First-principles data

rock-salt gallium mononitride [No. 225], +0.8% [111] uniaxial strain by PET-MAD-S 1.6+D3(BJ) (machine-learned potential) => strain energy Es 0.894 meV/atom, uniaxial stress (tension positive) 3.988 GPa
orthorhombic ditantalum pentoxide [No. 59], (100)-plane biaxial strain: -1.5% by PET-OMAD-S (machine-learned potential) (remark: doubtful) => strain energy Es 9.471 meV/atom, avg. in-plane stress (+ = tension) -7.443 GPa